DFT results

[r²SCAN shifted to the HSE06 gap + spin-orbit coupling] KBi₃O₄I₂ in Amm2, #38: long-wavelength refractive index = 2.41, electronic dielectric constant = 5.82, refractive index at 589 nm = 2.67, optical birefringence (λ → ∞) = 0.207, birefringence at 589 nm = 0.341, direct optical absorption onset E_onset at 1 μm⁻¹ = 2.27 eV
[r²SCAN+U shifted to the HSE06 gap] Rb₂UI₂Br₄ in C2/m, #12: long-wavelength refractive index = 1.80, electronic dielectric constant = 3.23, refractive index at 589 nm = 1.85, optical birefringence (λ → ∞) = 0.036, birefringence at 589 nm = 0.046, Abbe value = 21
[r²SCAN+rVV10 shifted to the HSE06 gap] cesium potassium copper chloride Cs₃KCu₂Cl₆ in P3̄m1, #164: long-wavelength refractive index = 1.56, electronic dielectric constant = 2.42, refractive index at 589 nm = 1.58, optical birefringence (λ → ∞) = 0.029, birefringence at 589 nm = 0.031, Abbe value = 39
[r²SCAN+rVV10 shifted to the HSE06 gap] GeSiSe₃ in C2/m, #12: long-wavelength refractive index = 2.76, electronic dielectric constant = 7.62, refractive index at 589 nm = 3.03, optical birefringence (λ → ∞) = 0.107, birefringence at 589 nm = 0.159, direct optical absorption onset E_onset at 1 μm⁻¹ = 2.43 eV
[r²SCAN shifted to the HSE06 gap] RaHfTeO₆ in P3̄1c, #163: long-wavelength refractive index = 1.81, electronic dielectric constant = 3.28, refractive index at 589 nm = 1.84, optical birefringence (λ → ∞) = 0.054, birefringence at 589 nm = 0.059, Abbe value = 44
[r²SCAN+U+rVV10 shifted to the HSE06 gap] NiFeCl5 in C2/c: long-wavelength refractive index = 1.98, electronic dielectric constant = 3.94, refractive index at 589 nm = 2.13, optical birefringence (λ → ∞) = 0.099, birefringence at 589 nm = 0.158, direct optical absorption onset E_onset at 1 μm⁻¹ = 2.55 eV
[r²SCAN shifted to the HSE06 gap] cesium cerium fluoride CsCeF₅ in P2₁/c, #14: long-wavelength refractive index = 1.64, electronic dielectric constant = 2.70, refractive index at 589 nm = 1.67, optical birefringence (λ → ∞) = 0.070, birefringence at 589 nm = 0.077, Abbe value = 29
[r²SCAN shifted to the HSE06 gap] NaBaBS3 in C2/m: long-wavelength refractive index = 2.08, electronic dielectric constant = 4.31, refractive index at 589 nm = 2.15, optical birefringence (λ → ∞) = 0.230, birefringence at 589 nm = 0.271, Abbe value = 19
[r²SCAN shifted to the HSE06 gap] calcium oxide CaO₂ in Immm, #71: long-wavelength refractive index = 1.71, electronic dielectric constant = 2.92, refractive index at 589 nm = 1.73, optical birefringence (λ → ∞) = 0.216, birefringence at 589 nm = 0.224, Abbe value = 57 [experiment: CaO2 (tetragonal, I4/mmm): refractive index = 1.895 (at 589 nm)]
[r²SCAN shifted to the HSE06 gap] Cs2Cd2O3 in P21/c: long-wavelength refractive index = 2.02, electronic dielectric constant = 4.09, refractive index at 589 nm = 2.22, optical birefringence (λ → ∞) = 0.028, birefringence at 589 nm = 0.077, direct optical absorption onset E_onset at 1 μm⁻¹ = 2.20 eV
[r²SCAN shifted to the HSE06 gap] strontium lanthanum neptunium oxide Sr₂LaNpO₆ in P2₁/c, #14: long-wavelength refractive index = 1.93, electronic dielectric constant = 3.73, refractive index at 589 nm = 1.97, optical birefringence (λ → ∞) = 0.025, birefringence at 589 nm = 0.025, Abbe value = 39
[r²SCAN shifted to the HSE06 gap] Mg₂(PO₄)Cl in Pna2₁, #33: long-wavelength refractive index = 1.63, electronic dielectric constant = 2.67, refractive index at 589 nm = 1.65, optical birefringence (λ → ∞) = 0.015, birefringence at 589 nm = 0.015, Abbe value = 70
[r²SCAN shifted to the HSE06 gap] KYP₄O₁₂ in C2/c, #15: long-wavelength refractive index = 1.61, electronic dielectric constant = 2.58, refractive index at 589 nm = 1.62, optical birefringence (λ → ∞) = 0.027, birefringence at 589 nm = 0.028, Abbe value = 80
[r²SCAN+U shifted to the HSE06 gap] iron gallium iridium oxide FeGaIrO₆ in P3̄1c, #163: long-wavelength refractive index = 3.24, electronic dielectric constant = 10.5, refractive index at 589 nm = 3.55, optical birefringence (λ → ∞) = 0.342, birefringence at 589 nm = 0.555, direct optical absorption onset E_onset at 1 μm⁻¹ = 1.25 eV
[r²SCAN shifted to the HSE06 gap] KRh(SO₄)₂ in C2/m, #12: long-wavelength refractive index = 1.75, electronic dielectric constant = 3.08, refractive index at 589 nm = 1.79, optical birefringence (λ → ∞) = 0.034, birefringence at 589 nm = 0.044, Abbe value = 30
[r²SCAN+rVV10 shifted to the HSE06 gap] TaTeBr₉ in P2₁/m, #11: long-wavelength refractive index = 2.29, electronic dielectric constant = 5.23, refractive index at 589 nm = 2.50, optical birefringence (λ → ∞) = 0.047, birefringence at 589 nm = 0.091, Abbe value = 6.5
[r²SCAN+rVV10 shifted to the HSE06 gap] Ag2SiTe3 in Cc: long-wavelength refractive index = 3.18, electronic dielectric constant = 10.1, refractive index at 589 nm = 3.44, optical birefringence (λ → ∞) = 0.163, birefringence at 589 nm = 0.262, direct optical absorption onset E_onset at 1 μm⁻¹ = 1.23 eV
[r²SCAN shifted to the HSE06 gap] Sr₂SnO₂Se₂ in C2/m, #12: long-wavelength refractive index = 2.29, electronic dielectric constant = 5.24, refractive index at 589 nm = 2.42, optical birefringence (λ → ∞) = 0.252, birefringence at 589 nm = 0.334, Abbe value = 12
[r²SCAN shifted to the HSE06 gap] francium lead fluoride Fr₃Pb₂F₇ in I4/mmm, #139: long-wavelength refractive index = 1.69, electronic dielectric constant = 2.85, refractive index at 589 nm = 1.72, optical birefringence (λ → ∞) = 0.004, birefringence at 589 nm = 0.007, Abbe value = 30
[r²SCAN shifted to the HSE06 gap] RaSeF6 in R-3m: long-wavelength refractive index = 1.71, electronic dielectric constant = 2.92, refractive index at 589 nm = 1.74, optical birefringence (λ → ∞) = 0.027, birefringence at 589 nm = 0.025, Abbe value = 34
[r²SCAN+rVV10 shifted to the HSE06 gap] MgIBr in C2/m, #12: long-wavelength refractive index = 1.96, electronic dielectric constant = 3.84, refractive index at 589 nm = 2.01, optical birefringence (λ → ∞) = 0.032, birefringence at 589 nm = 0.037, Abbe value = 28
[r²SCAN shifted to the HSE06 gap] Sr(OH)Cl in P6₃mc, #186: long-wavelength refractive index = 1.63, electronic dielectric constant = 2.66, refractive index at 589 nm = 1.65, optical birefringence (λ → ∞) = 0.007, birefringence at 589 nm = 0.009, Abbe value = 53
[r²SCAN shifted to the HSE06 gap] Ba₂CaCu₂CdO₆ in P4/mmm, #123: long-wavelength refractive index = 2.38, electronic dielectric constant = 5.68, refractive index at 589 nm = 3.20, optical birefringence (λ → ∞) = 0.308, birefringence at 589 nm = 1.169, direct optical absorption onset E_onset at 1 μm⁻¹ = 1.99 eV
[r²SCAN+rVV10 shifted to the HSE06 gap] rubidium thallium aluminum bromide RbTlAl₂Br₈ in R3̄, #148: long-wavelength refractive index = 1.80, electronic dielectric constant = 3.24, refractive index at 589 nm = 1.84, optical birefringence (λ → ∞) = 0.010, birefringence at 589 nm = 0.012, Abbe value = 30